Relaxed structures from a DFT study of interstitial H near the interface of amorphous Al2O3 on β-Ga2O3(-201)

They can include metastable forms and reference structures, such as a clean host or a free molecule. Learned potentials proposed many of the starting structures, and made any amorphous part.

A periodic cell (Al48Ga60HO162, charge +1), relaxed in r2SCAN:
271
Lattice="10.5862 0 0 0.3246 10.5813 0 0 0 25.3893" pbc="T T T"
Al 0.457 9.933 0.032
Ga 5.968 8.681 0.13
Ga 3.677 6.658 0.217
Ga 7.827 0.143 0.425
Ga 9.878 2.254 0.351
Ga 1.688 4.235 0.443
O 3.377 4.856 0.822
O 5.446 6.942 0.791
O 7.602 9.075 1.043
O 0.984 2.672 1.091
O 0.396 5.515 1.077
O 4.761 9.95 1.107
O 9.59 0.468 1.184
O 3.881 1.91 1.241
O 6.207 4.018 1.163
O 8.387 6.134 1.168
O 6.652 1.431 1.27
O 2.611 7.69 1.286
O 10.488 8.49 1.313
O 1.848 10.428 1.316
O 8.819 3.384 1.418
Ga 6.46 5.883 2.02
Ga 4.343 3.761 2.085
Ga 2.081 1.6 2.23
Ga 1.042 7.183 2.243
Ga 8.693 8.021 2.186
Ga 3.214 9.273 2.165
Ga 5.073 0.79 2.417
Ga 7.274 2.897 2.482
Ga 9.389 4.944 2.479
Ga 10.847 10.11 2.631
O 4.945 5.305 3.133
O 2.772 3.206 3.168
O 7.126 7.356 3.163
O 3.322 0.382 3.299
O 5.51 2.523 3.337
O 9.901 6.713 3.262
O 7.673 4.635 3.362
O 2.075 6.032 3.434
O 4.289 8.189 3.425
O 1.495 8.83 3.408
O 0.635 1.073 3.493
O 9.265 9.442 3.462
O 6.457 10.256 3.517
O 8.328 1.767 3.608
O 10.527 3.932 3.581
Ga 3.789 6.494 3.952
Ga 5.992 8.533 4.011
Ga 10.016 2.263 4.145
Ga 1.669 4.355 4.069
Ga 7.8 0.099 4.151
Ga 9.77 6.883 5.127
Ga 3.205 0.522 5.151
Ga 5.39 2.648 5.19
Ga 7.574 4.769 5.206
Ga 1.394 8.956 5.244
O 4.903 0.963 5.728
O 9.274 5.214 5.742
O 7.081 3.088 5.766
O 0.861 7.284 5.752
O 3.076 9.438 5.761
O 1.514 4.49 5.939
O 3.679 6.606 5.869
O 5.874 8.709 5.901
O 7.699 0.26 5.996
O 2.077 1.717 5.965
O 9.883 2.394 5.999
O 4.241 3.841 5.95
O 6.426 5.959 5.958
O 8.626 8.053 5.956
O 10.808 10.171 5.982
Ga 4.866 5.382 6.94
Ga 4.113 8.353 6.935
Ga 0.52 1.137 6.978
Ga 8.123 2.027 7.006
Ga 2.696 3.251 6.97
Ga 10.308 4.141 6.978
Ga 1.924 6.234 6.95
Ga 7.068 7.492 6.952
Ga 9.248 9.594 6.975
Ga 6.268 10.481 6.966
O 9.332 0.783 8.004
O 6.569 1.436 8.014
O 0.939 2.902 7.99
O 8.749 3.571 8.024
O 3.134 5.029 7.999
O 0.377 5.654 8.003
O 5.292 7.125 7.979
O 2.548 7.778 7.968
O 7.475 9.23 7.988
O 4.736 9.886 7.99
O 1.553 0.073 8.223
O 3.734 2.195 8.216
O 5.895 4.329 8.235
O 8.093 6.435 8.232
O 10.284 8.538 8.22
Ga 9.805 6.852 8.748
Ga 3.255 0.505 8.753
Ga 5.421 2.638 8.771
Ga 7.589 4.763 8.787
Ga 1.399 8.967 8.761
Ga 0.815 3.05 9.839
Ga 5.18 7.273 9.828
Ga 7.368 9.383 9.839
Ga 9.213 0.927 9.853
Ga 3.018 5.158 9.861
O 0.322 1.371 10.413
O 2.512 3.481 10.414
O 6.867 7.706 10.429
O 9.053 9.827 10.422
O 4.705 5.616 10.489
O 3.133 0.645 10.621
O 8.049 2.125 10.64
O 5.317 2.766 10.647
O 10.234 4.247 10.604
O 9.705 6.999 10.626
O 4.023 8.448 10.627
O 1.267 9.101 10.63
O 6.2 10.578 10.602
O 7.462 4.925 10.677
O 1.857 6.345 10.661
Ga 1.367 0.291 11.62
Ga 6.501 1.51 11.64
Ga 8.699 3.662 11.644
Ga 7.994 6.668 11.574
Ga 4.655 10 11.614
Ga 3.541 2.408 11.658
Ga 5.715 4.465 11.657
Ga 0.297 5.76 11.66
Ga 2.458 7.887 11.652
Ga 10.114 8.761 11.661
O 2.009 1.806 12.649
O 8.55 8.172 12.641
O 10.728 10.296 12.645
O 4.747 1.176 12.706
O 6.939 3.34 12.742
O 4.153 3.965 12.657
O 9.132 5.394 12.709
O 2.887 9.61 12.666
O 7.533 0.446 12.846
O 9.739 2.582 12.821
O 6.363 6.158 12.79
O 0.683 7.538 12.783
O 5.709 8.943 12.839
O 1.311 4.681 12.853
O 3.461 6.848 12.942
Ga 9.229 0.914 13.354
Ga 0.844 2.998 13.396
Ga 7.408 9.342 13.439
Ga 2.982 5.144 13.457
Ga 5.07 7.396 13.529
H 6.959 6.083 13.604
Al 2.777 9.742 14.432
Al 4.663 1.198 14.512
Al 6.891 3.356 14.548
Al 9.157 5.401 14.533
Al 0.522 7.645 14.606
O 4.442 10.137 14.93
O 6.293 1.742 14.984
O 8.58 3.791 15.039
O 7.808 6.429 14.974
O 1.297 0.276 15.138
O 10.736 5.971 15.109
O 9.094 0.973 15.196
O 0.754 2.943 15.227
O 5.638 4.493 15.2
O 2.134 8.251 15.155
O 2.879 5.056 15.265
O 7.274 9.488 15.283
O 3.526 2.301 15.351
O 5.296 7.378 15.357
O 9.96 8.779 15.427
Al 6.379 6.025 15.916
Al 1.865 1.745 16.029
Al 7.29 0.714 16.141
Al 4.048 3.886 16.101
Al 10.586 10.389 16.113
Al 9.638 2.731 16.219
Al 5.552 9.069 16.192
Al 1.34 5.146 16.441
Al 8.475 8.52 16.604
Al 2.332 8.311 16.969
O 5.617 0.152 17.053
O 0.111 1.39 17.119
O 7.948 2.284 17.053
O 10.455 4.181 17.188
O 1.483 6.782 17.331
O 3.939 9.057 17.263
O 8.679 10.25 17.291
O 2.628 4.149 17.419
O 6.93 5.269 17.384
O 6.762 8.12 17.359
O 1.042 9.481 17.435
O 2.595 1.047 17.557
O 5.084 3.535 17.666
O 9.281 7.221 17.672
Al 4.077 0.151 17.932
Al 6.96 3.413 18.102
Al 1.063 0.441 18.299
Al 8.203 5.958 18.364
Al 3.788 4.114 18.725
Al 0.328 7.416 18.699
Al 7.761 0.549 18.878
Al 10.195 4.099 18.924
O 8.442 4.261 18.983
Al 6.602 8.269 19.147
O 6.601 1.921 19.172
O 10.671 5.75 19.551
O 2.078 7.897 19.61
O 4.356 0.441 19.676
O 4.15 5.562 19.657
O 7.475 6.808 19.726
O 4.897 8.339 19.717
O 7.521 9.632 19.734
O 9.131 0.692 19.909
O 0.451 2.869 19.856
O 10.278 8.585 19.913
O 1.152 0.164 19.963
O 3.469 2.934 19.999
Al 3.583 7.173 20.123
Al 5.191 2.069 20.292
Al 1.923 3.065 20.825
Al 4.395 9.713 20.809
Al 10.518 1.27 20.921
Al 1.21 9.096 20.86
Al 9.044 9.597 20.89
O 5.797 3.719 20.969
Al 5.011 5.295 21.343
Al 0.309 5.818 21.307
Al 7.975 6.489 21.405
O 1.649 4.658 21.667
O 9.228 5.231 21.838
O 4.069 6.855 21.804
O 2.896 9.414 21.771
O 8.635 8.026 21.933
O 10.588 10.228 21.928
O 5.385 1.471 21.982
O 1.56 1.817 21.958
O 0.891 7.326 21.995
O 6.391 6.237 22.074
O 5.53 9.312 22.091
O 9.488 2.204 22.245
O 8.133 10.547 22.327
Al 6.148 0.064 22.755
Al 5.597 3.133 22.771
O 4.275 4.402 22.768
Al 5.47 7.636 22.835
Al 8.883 3.73 22.906
Al 9.248 0.644 23.229
Al 2.634 4.755 23.173
O 7.184 3.7 23.494
Al 3.092 9.402 23.565
Al 1.73 1.712 23.684
Al 0.968 7.365 23.734
Al 8.615 8.283 23.686
O 6.906 7.955 23.998
O 3.048 0.523 24.103
O 2.051 3.4 24.153
O 2.178 6.126 24.216
O 9.857 7.033 24.241
O 4.255 8.147 24.193
O 1.514 8.946 24.265
O 0.23 1.021 24.364
O 5.264 2.414 24.415
O 9.748 4.14 24.415
O 9.402 9.722 24.411
O 6.192 10.492 24.509
O 8.254 1.668 24.683
Al 4.481 0.966 25.148
Al 6.814 2.876 25.151
Al 9.579 5.652 25.302

A periodic cell (Al48Ga60HO162, net moment 1 μB), relaxed in r2SCAN:
271
Lattice="10.5862 0 0 0.3246 10.5813 0 0 0 25.3893" pbc="T T T"
Al 0.463 9.929 0.028
Ga 5.972 8.678 0.125
Ga 3.682 6.651 0.219
Ga 9.879 2.247 0.347
Ga 7.827 0.141 0.415
Ga 1.692 4.228 0.449
O 3.381 4.85 0.814
O 5.451 6.937 0.776
O 7.609 9.072 1.028
O 0.984 2.662 1.081
O 0.403 5.511 1.065
O 4.767 9.95 1.093
O 9.591 0.464 1.172
O 3.882 1.907 1.233
O 6.206 4.017 1.155
O 8.392 6.13 1.153
O 6.655 1.433 1.254
O 2.61 7.69 1.273
O 10.49 8.489 1.301
O 1.849 10.424 1.306
O 8.807 3.383 1.392
Ga 6.458 5.878 2.017
Ga 4.343 3.756 2.084
Ga 2.079 1.595 2.229
Ga 1.042 7.181 2.241
Ga 8.693 8.018 2.181
Ga 3.215 9.27 2.161
Ga 5.068 0.787 2.417
Ga 7.271 2.893 2.48
Ga 9.383 4.941 2.472
Ga 10.843 10.106 2.627
O 4.941 5.304 3.123
O 7.123 7.354 3.148
O 2.762 3.206 3.155
O 3.317 0.378 3.291
O 5.505 2.519 3.328
O 9.897 6.71 3.252
O 7.669 4.632 3.351
O 2.074 6.027 3.424
O 4.288 8.183 3.41
O 1.492 8.825 3.401
O 0.631 1.069 3.485
O 9.261 9.439 3.452
O 6.457 10.25 3.503
O 8.328 1.759 3.592
O 10.521 3.922 3.565
Ga 3.787 6.49 3.955
Ga 5.989 8.528 4.011
Ga 1.661 4.353 4.069
Ga 7.795 0.095 4.153
Ga 10.012 2.257 4.151
Ga 3.188 0.523 5.148
Ga 9.752 6.88 5.125
Ga 5.373 2.649 5.187
Ga 7.559 4.765 5.2
Ga 1.381 8.951 5.241
O 4.889 0.96 5.717
O 9.261 5.208 5.734
O 0.844 7.28 5.75
O 7.07 3.081 5.753
O 3.063 9.435 5.755
O 4.216 3.843 5.933
O 1.484 4.489 5.937
O 6.41 5.961 5.944
O 3.665 6.608 5.865
O 5.862 8.711 5.897
O 7.685 0.257 5.996
O 2.056 1.717 5.962
O 9.866 2.382 6
O 8.61 8.052 5.954
O 10.793 10.16 5.986
Ga 4.847 5.383 6.931
Ga 4.101 8.351 6.934
Ga 0.501 1.133 6.981
Ga 8.103 2.019 7.01
Ga 2.674 3.254 6.968
Ga 10.289 4.143 6.984
Ga 1.896 6.231 6.955
Ga 7.052 7.487 6.951
Ga 9.233 9.585 6.982
Ga 6.25 10.483 6.964
O 9.309 0.761 8.016
O 6.543 1.439 8.012
O 0.912 2.899 7.997
O 8.736 3.561 8.018
O 3.101 5.024 7.987
O 0.347 5.659 8.026
O 5.284 7.126 7.975
O 2.534 7.772 7.965
O 7.46 9.229 7.992
O 4.718 9.888 7.987
O 1.531 0.072 8.229
O 3.709 2.201 8.215
O 5.878 4.329 8.213
O 8.072 6.436 8.244
O 10.255 8.536 8.258
Ga 3.236 0.509 8.748
Ga 5.397 2.649 8.774
Ga 7.573 4.753 8.775
Ga 9.774 6.85 8.802
Ga 1.388 8.958 8.755
Ga 0.771 3.053 9.847
Ga 2.958 5.164 9.848
Ga 5.166 7.256 9.831
Ga 7.332 9.374 9.836
Ga 9.189 0.891 9.864
O 0.289 1.367 10.433
O 2.466 3.487 10.426
O 4.648 5.602 10.452
O 6.85 7.707 10.467
O 9.007 9.798 10.496
O 3.107 0.654 10.623
O 8.03 2.108 10.622
O 10.2 4.255 10.645
O 3.998 8.447 10.603
O 1.263 9.093 10.633
O 6.178 10.579 10.616
O 5.277 2.788 10.651
O 7.462 4.878 10.66
O 1.801 6.351 10.681
O 9.62 7.027 10.707
Ga 1.354 0.297 11.631
Ga 6.462 1.553 11.617
Ga 8.66 3.632 11.639
Ga 7.856 6.557 11.632
Ga 2.476 7.874 11.647
Ga 10.161 8.747 11.624
Ga 4.613 10.001 11.592
Ga 3.518 2.422 11.655
Ga 5.671 4.526 11.704
Ga 0.248 5.765 11.704
O 10.704 10.281 12.643
O 4.733 1.181 12.715
O 1.99 1.808 12.662
O 6.93 3.309 12.73
O 4.12 3.952 12.687
O 6.318 6.066 12.701
O 2.864 9.613 12.667
O 7.516 0.492 12.821
O 9.707 2.592 12.847
O 9.11 5.454 12.793
O 0.633 7.547 12.816
O 8.434 8.178 12.832
O 5.624 8.92 12.815
O 1.284 4.689 12.879
O 3.442 6.854 12.962
Ga 9.223 0.907 13.353
Ga 0.823 3.001 13.398
Ga 7.21 9.505 13.435
Ga 2.961 5.15 13.467
Ga 5.149 7.265 13.459
H 8.604 7.72 13.683
Al 2.803 9.744 14.436
Al 4.658 1.24 14.515
Al 6.888 3.387 14.524
Al 9.179 5.451 14.615
Al 0.602 7.633 14.635
O 4.459 10.174 14.944
O 6.296 1.77 15.002
O 1.303 0.257 15.148
O 8.55 3.858 15.087
O 0.213 5.964 15.135
O 9.088 0.98 15.19
O 0.742 2.925 15.231
O 5.681 4.547 15.199
O 8.056 6.705 15.245
O 2.192 8.246 15.175
O 2.895 5.068 15.28
O 5.366 7.394 15.302
O 7.253 9.528 15.263
O 3.53 2.33 15.368
O 9.995 8.751 15.394
Al 6.469 6.087 15.889
Al 1.866 1.728 16.02
Al 7.306 0.693 16.13
Al 4.079 3.918 16.104
Al 9.652 2.728 16.227
Al 5.566 9.07 16.18
Al 10.529 10.364 16.158
Al 1.376 5.153 16.463
Al 8.488 8.347 16.488
Al 2.358 8.317 16.986
O 5.652 0.144 17.077
O 0.113 1.378 17.126
O 7.982 2.247 17.081
O 10.481 4.177 17.196
O 8.73 10.192 17.234
O 1.515 6.787 17.347
O 6.77 8.094 17.336
O 3.967 9.058 17.264
O 2.658 4.169 17.439
O 6.983 5.262 17.353
O 1.049 9.466 17.448
O 2.609 1.041 17.553
O 5.115 3.545 17.666
O 9.326 7.198 17.705
Al 4.1 0.153 17.931
Al 6.986 3.408 18.096
Al 1.078 0.433 18.296
Al 8.229 5.946 18.368
Al 3.821 4.117 18.732
Al 0.346 7.419 18.703
Al 7.798 0.545 18.828
Al 10.22 4.099 18.93
O 8.465 4.253 18.991
Al 6.63 8.271 19.119
O 6.625 1.917 19.171
O 10.706 5.744 19.559
O 2.11 7.906 19.614
O 4.373 0.445 19.675
O 4.181 5.565 19.66
O 7.487 6.804 19.718
O 4.926 8.342 19.709
O 7.553 9.633 19.703
O 9.159 0.69 19.88
O 0.475 2.867 19.858
O 10.306 8.585 19.921
O 1.178 0.167 19.961
O 3.494 2.936 20.001
Al 3.613 7.177 20.12
Al 5.22 2.067 20.29
Al 1.948 3.063 20.827
Al 4.418 9.713 20.804
Al 10.536 1.271 20.911
Al 1.234 9.1 20.86
Al 9.062 9.603 20.873
O 5.819 3.719 20.97
Al 5.034 5.297 21.345
Al 0.331 5.816 21.312
Al 7.991 6.494 21.398
O 1.671 4.655 21.671
O 9.244 5.234 21.831
O 4.093 6.86 21.801
O 2.92 9.419 21.77
O 8.648 8.031 21.925
O 10.604 10.236 21.919
O 5.401 1.472 21.98
O 1.578 1.817 21.958
O 0.911 7.325 21.995
O 6.412 6.238 22.074
O 5.558 9.312 22.079
O 9.501 2.207 22.231
O 8.149 10.556 22.305
Al 6.168 0.066 22.749
Al 5.613 3.132 22.772
O 4.293 4.404 22.766
Al 5.489 7.641 22.831
Al 8.895 3.73 22.898
Al 9.261 0.645 23.22
Al 2.652 4.751 23.178
O 7.198 3.701 23.491
Al 3.107 9.406 23.565
Al 1.742 1.712 23.685
Al 0.984 7.366 23.734
Al 8.63 8.279 23.681
O 6.922 7.955 23.992
O 3.062 0.526 24.1
O 2.065 3.398 24.154
O 2.199 6.131 24.207
O 9.871 7.03 24.233
O 4.274 8.158 24.184
O 1.527 8.949 24.256
O 0.239 1.019 24.355
O 5.279 2.413 24.411
O 9.764 4.142 24.4
O 9.414 9.72 24.396
O 6.209 10.493 24.5
O 8.264 1.662 24.666
Al 4.497 0.965 25.149
Al 6.828 2.877 25.155
Al 9.588 5.648 25.295

A periodic cell (Al48Ga60HO162, charge -1), relaxed in r2SCAN:
271
Lattice="10.5862 0 0 0.3246 10.5813 0 0 0 25.3893" pbc="T T T"
Al 0.466 9.935 0.039
Ga 5.97 8.679 0.129
Ga 3.682 6.656 0.224
Ga 7.836 0.14 0.429
Ga 9.882 2.257 0.353
Ga 1.696 4.237 0.453
O 3.386 4.853 0.83
O 5.452 6.937 0.791
O 7.608 9.072 1.04
O 0.989 2.671 1.091
O 0.401 5.514 1.078
O 4.767 9.948 1.11
O 9.597 0.469 1.189
O 3.886 1.907 1.242
O 6.21 4.012 1.161
O 8.387 6.128 1.169
O 6.653 1.427 1.268
O 2.613 7.691 1.289
O 10.493 8.491 1.317
O 1.854 10.428 1.319
O 8.817 3.385 1.416
Ga 6.463 5.879 2.026
Ga 4.348 3.756 2.091
Ga 2.084 1.597 2.234
Ga 8.695 8.022 2.191
Ga 3.217 9.272 2.176
Ga 1.044 7.185 2.254
Ga 5.074 0.786 2.425
Ga 7.275 2.893 2.486
Ga 9.385 4.945 2.489
Ga 10.848 10.109 2.637
O 4.946 5.303 3.129
O 2.771 3.206 3.161
O 7.127 7.356 3.158
O 3.324 0.381 3.3
O 5.51 2.52 3.336
O 9.898 6.715 3.26
O 7.668 4.634 3.36
O 2.083 6.021 3.417
O 4.299 8.179 3.412
O 1.497 8.83 3.41
O 0.636 1.075 3.487
O 9.263 9.443 3.456
O 6.465 10.246 3.506
O 8.335 1.755 3.592
O 10.533 3.922 3.56
Ga 3.791 6.49 3.958
Ga 5.994 8.528 4.024
Ga 10.016 2.261 4.148
Ga 1.669 4.352 4.072
Ga 7.8 0.095 4.163
Ga 9.754 6.889 5.138
Ga 3.201 0.524 5.161
Ga 5.383 2.647 5.199
Ga 7.561 4.773 5.213
Ga 1.385 8.958 5.256
O 4.908 0.953 5.71
O 7.085 3.078 5.736
O 9.274 5.204 5.708
O 0.86 7.274 5.721
O 3.079 9.429 5.735
O 2.066 1.725 5.945
O 4.224 3.846 5.919
O 1.501 4.487 5.925
O 6.407 5.971 5.93
O 3.669 6.604 5.853
O 8.604 8.067 5.935
O 5.866 8.711 5.897
O 7.69 0.263 5.996
O 9.878 2.396 5.988
O 10.792 10.176 5.965
Ga 4.855 5.383 6.938
Ga 1.908 6.233 6.949
Ga 4.105 8.354 6.939
Ga 0.51 1.142 6.982
Ga 8.111 2.031 7.013
Ga 2.687 3.254 6.972
Ga 10.296 4.143 6.981
Ga 7.055 7.495 6.965
Ga 9.234 9.596 6.993
Ga 6.262 10.485 6.988
O 2.53 7.785 7.932
O 9.328 0.79 7.99
O 6.552 1.451 8.001
O 0.93 2.902 7.98
O 8.733 3.578 7.994
O 3.116 5.019 7.971
O 0.356 5.662 7.975
O 5.274 7.121 7.961
O 7.465 9.232 7.992
O 4.718 9.893 7.973
O 1.561 0.064 8.182
O 3.74 2.184 8.184
O 5.9 4.311 8.181
O 8.101 6.411 8.176
O 10.291 8.514 8.177
Ga 3.247 0.509 8.768
Ga 5.41 2.648 8.799
Ga 7.576 4.762 8.796
Ga 9.788 6.847 8.771
Ga 1.391 8.968 8.759
Ga 0.807 3.043 9.849
Ga 5.158 7.254 9.837
Ga 9.201 0.934 9.855
Ga 2.994 5.142 9.85
Ga 7.364 9.355 9.88
O 0.324 1.354 10.38
O 2.515 3.453 10.379
O 4.686 5.576 10.413
O 6.86 7.659 10.361
O 9.074 9.817 10.352
O 3.13 0.646 10.617
O 8.038 2.131 10.614
O 10.228 4.242 10.58
O 7.451 4.89 10.643
O 1.836 6.34 10.597
O 9.676 6.993 10.619
O 4 8.448 10.599
O 1.267 9.12 10.598
O 6.197 10.571 10.614
O 5.296 2.772 10.652
Ga 1.355 0.286 11.624
Ga 0.271 5.773 11.649
Ga 10.101 8.738 11.628
Ga 4.638 9.987 11.629
Ga 6.49 1.542 11.653
Ga 3.535 2.417 11.675
Ga 8.68 3.674 11.657
Ga 5.703 4.534 11.718
Ga 7.892 6.624 11.674
Ga 2.45 7.867 11.652
O 8.435 8.273 12.468
O 1.978 1.823 12.629
O 2.877 9.627 12.65
O 10.705 10.28 12.619
O 4.731 1.171 12.712
O 6.929 3.298 12.732
O 4.125 3.969 12.661
O 9.103 5.351 12.673
O 6.336 6.076 12.7
O 0.773 7.547 12.678
O 7.528 0.466 12.833
O 9.73 2.563 12.804
O 1.312 4.688 12.825
O 5.67 8.913 12.833
O 3.486 6.839 12.926
Ga 9.229 0.899 13.361
Ga 0.816 3.023 13.396
Ga 7.354 9.375 13.412
Ga 2.965 5.165 13.48
Ga 5.168 7.271 13.478
H 9.542 7.165 13.939
Al 2.749 9.71 14.422
Al 4.668 1.194 14.522
Al 6.942 3.398 14.542
Al 9.204 5.668 14.549
Al 0.401 7.58 14.549
O 4.421 10.134 14.923
O 6.298 1.769 14.978
O 8.594 3.965 15.031
O 2.07 8.224 15.118
O 1.288 0.248 15.157
O 9.075 1.002 15.192
O 0.742 2.913 15.22
O 5.689 4.508 15.233
O 0.312 5.872 15.2
O 2.942 5.041 15.285
O 5.315 7.366 15.329
O 7.252 9.498 15.255
O 3.526 2.291 15.362
O 7.962 6.667 15.446
O 9.97 8.804 15.501
Al 1.848 1.715 16.013
Al 6.396 6.047 15.961
Al 7.297 0.716 16.124
Al 4.085 3.869 16.101
Al 9.64 2.812 16.193
Al 5.543 9.061 16.16
Al 10.486 10.386 16.201
Al 8.438 8.276 16.429
Al 1.391 5.16 16.478
Al 2.3 8.314 16.905
O 5.601 0.155 17.033
O 7.948 2.355 17.001
O 0.098 1.386 17.14
O 10.501 4.16 17.224
O 3.915 9.049 17.246
O 8.672 10.282 17.283
O 2.654 4.158 17.444
O 1.542 6.787 17.406
O 6.728 8.127 17.368
O 6.851 5.267 17.475
O 1.037 9.463 17.488
O 2.594 1.052 17.564
O 5.085 3.478 17.683
O 9.304 7.203 17.745
Al 4.069 0.137 17.907
Al 6.965 3.419 18.089
Al 1.071 0.436 18.297
Al 8.19 5.953 18.372
Al 3.809 4.103 18.732
Al 0.335 7.43 18.706
Al 7.782 0.517 18.858
Al 10.21 4.107 18.937
O 8.458 4.268 18.998
Al 6.614 8.275 19.131
O 6.637 1.909 19.168
O 10.708 5.745 19.58
O 4.366 0.433 19.665
O 4.17 5.548 19.678
O 7.471 6.813 19.744
O 2.089 7.901 19.695
O 4.908 8.333 19.726
O 7.527 9.628 19.757
O 9.129 0.681 19.932
O 0.449 2.875 19.894
O 1.159 0.181 19.973
O 3.486 2.932 20.02
O 10.294 8.586 19.951
Al 3.599 7.164 20.124
Al 5.215 2.053 20.272
Al 1.937 3.064 20.834
Al 4.402 9.708 20.801
Al 10.524 1.274 20.917
Al 1.228 9.108 20.867
Al 9.055 9.596 20.891
O 5.817 3.708 20.979
Al 5.032 5.29 21.346
Al 0.33 5.819 21.32
Al 7.987 6.491 21.406
O 1.668 4.655 21.689
O 4.088 6.851 21.815
O 2.911 9.438 21.792
O 9.24 5.234 21.857
O 8.644 8.024 21.949
O 10.604 10.238 21.949
O 5.399 1.463 21.977
O 1.576 1.822 21.976
O 0.894 7.314 22.037
O 6.409 6.227 22.094
O 5.536 9.307 22.094
O 9.495 2.205 22.259
O 8.143 10.539 22.348
Al 6.155 0.057 22.753
Al 5.61 3.124 22.764
O 4.295 4.4 22.779
Al 5.48 7.633 22.833
Al 8.892 3.734 22.906
Al 9.264 0.64 23.229
Al 2.655 4.755 23.182
O 7.194 3.694 23.501
Al 3.102 9.405 23.573
Al 1.741 1.716 23.695
Al 8.624 8.285 23.694
Al 0.976 7.362 23.761
O 6.914 7.955 24.005
O 3.054 0.525 24.121
O 2.068 3.403 24.167
O 2.196 6.124 24.236
O 4.266 8.15 24.202
O 9.862 7.036 24.267
O 1.528 8.945 24.282
O 0.24 1.024 24.375
O 5.274 2.407 24.413
O 9.755 4.136 24.422
O 9.416 9.721 24.422
O 6.196 10.489 24.51
O 8.261 1.665 24.691
Al 4.493 0.964 25.154
Al 6.821 2.872 25.152
Al 9.582 5.645 25.31
